Simulation summary

rev-vdW-DF2 run on Nb_Pt point defect in suspended monolayer 1T-PtSe2 (remark: a lower bound, as the guest's own compounds aren't counted; not checked against measurements) finished: E_form of the neutral defect, Pt-rich, Nb reference: bcc bulk = -0.51 eV, E_form of the neutral defect, Se-rich, Nb reference: bcc bulk = -1.38 eV
r2SCAN+rVV10 run on amorphous Al2O3 with 7.2 F per nm², reaction Al* + 3 F* + 3 Sn(acac)2(g) → Al vacancy + Al(acac)3(g) + 3 SnF(acac)(g) at a top Al atom (originally bonded to 2 O and 2 F), 1.11 nm² cell (remark: this method missed its lab check on which materials etch; one patch of a glass that a learned potential made; the surface is metastable, as it has a lower form) finished: energy change of the overall reaction per etched atom = 1.42 eV
r2SCAN+rVV10 run on single gold adatom on suspended monolayer InSe without defects (remark: not checked against measurements; may not be converged) finished: trans-sheet penetration energy barrier measured from the deepest adsorption or binding site = 1.55 eV
rev-vdW-DF2 run on substitutional F at the Ni site 1.4 Å below the Al-terminated NiAl(100) surface, structural relaxation displaces fluorine from the site (remark: this method missed its lab check on pure metals; the clean slab may be magnetic; metastable, as the impurity lies over 1 eV lower away from the site) finished: substitution energy with F referenced to HF(g) − ½ H2(g) and Ni to ferromagnetic bulk Ni = 1.28 eV
HSE06+rVV10 on r2SCAN+rVV10 geometries run on one sodium atom on an unsupported InSe monolayer with one selenium vacancy on the upper side, at its adsorption site for approach from above, sheet supercell of 63 atoms finished: top filled electronic level, measured from the vacuum level on the side where the atom sits = -4.33 eV, LUMO energy relative to the vacuum level on the atom's side = -3.65 eV
RPBE on rescaled r2SCAN geometries run on Mo (Im-3m), free-standing 4.01 nm thick (110) film, 18 atomic layers, 300 K, current along [001] (remark: not checked against measurements) finished: G_ball/W (ΔE_F = -0.2 eV) = 61.2 G₀/nm, G_ball/W (ΔE_F = -0.1 eV) = 62.3 G₀/nm, G_ball/W (ΔE_F = +0.1 eV) = 67.8 G₀/nm, G_ball/W (ΔE_F = +0.2 eV) = 73.1 G₀/nm
GGA-PBEsol run on TiAl (titanium monoaluminide) (P4/mmm), anti-site disordering, long-range atomic order 0.00, ordered limit 1, random limit 0 finished: minimum interatomic distance r_min for Al-Al pairs = 2.71 Å, minimum Al–Ti nearest-neighbor distance = 2.66 Å, minimum interatomic distance r_min for Ti-Ti pairs = 2.69 Å
LDA on r2SCAN+rVV10 geometries run on unsupported orthorhombic GeO2(100) film (α-PbO2 type, Pbcn, 4 cation layers), indices defined for lattice constants 4.3, 5.3, 4.8 Å, nothing adsorbed (remark: not checked against measurements) finished: surface energy σ (mean of both faces) = 1.92 J m-2, total energy minus that of the bulk rutile (P42/mnm) phase = 850.5 meV per cation, bulk transformation energy from rutile (P42/mnm) to the polymorph from which the slab was cut = 91.3 meV per cation, absolute vacuum-level difference between the two surfaces = 0.00 eV